| Formula | Symmetry | System | Functional | Remark | Result |
|---|---|---|---|---|---|
| SnBiSbTe4 | R3m | - | HSE03 | - | calculated energy band gap 0.39 eV |
| ZrSnS2Se2 | Pm | - | PET-OMAD-S+D3(BJ) (machine-learned potential) | - | lowest Γ-point phonon frequency excluding acoustic modes (imaginary reported as negative) 53.62 1/cm |
| (10-10) hexagonal InGaO3 surface | P63/mmc | 11.5 Å thick film | PET-OMat-S (machine-learned potential) | - | surface energy σ 0.89 J m-2 |
| Sb2InP3 | P-6m2 | (11-20) surface, 6.9 Å film | PET-MAD-S 1.6 (machine-learned potential) | - | surface energy σ 0.13 J m-2 |
| (110) chalcopyrite copper gallium ditelluride surface | I-42d | 4.2 Å thick film | WC | - | VBM depth below vacuum 4.92 eV |
| ordered In0.75Ga0.25Sb | P-43m | - | PBE+D3(BJ) | doubtful: it includes the strain energy of another functional's geometry | ΔH_mix relative to InSb (F-43m) and GaSb (F-43m) 10.14 meV/atom |
| IrAg | P-6m2 | - | DFT (PBE) | - | cell length a 2.751 Å; lattice constant c 4.857 Å; density ρ 15.65 g cm⁻³; ⟨dNN⟩ 2.751 Å; mean Ir–neighbor distance (12 nearest neighbors) 2.827 Å |
| (110) rock-salt lanthanum monoantimonide surface | Fm-3m | 9.1 Å thick film | DFT (PBE) | doubtful: it includes the strain energy of another functional's geometry | surface energy σ 0.91 J m-2 |